DFT results

Calculations on tetragonal BaAg2GeS4 (I-42m) with r2SCAN yield an Ag-site Vzz of 11.4 ×10²¹ V/m², an asymmetry parameter η of the Ag EFG tensor of 0.00, a Ba-site Vzz of -1.84 ×10²¹ V/m², an asymmetry parameter η of the Ba EFG tensor of 0.00, a Ba quadrupolar coupling constant CQ (absolute value) of 10.5 MHz and a position of the highest-frequency peak in the barium NQR spectrum of 5.25 MHz.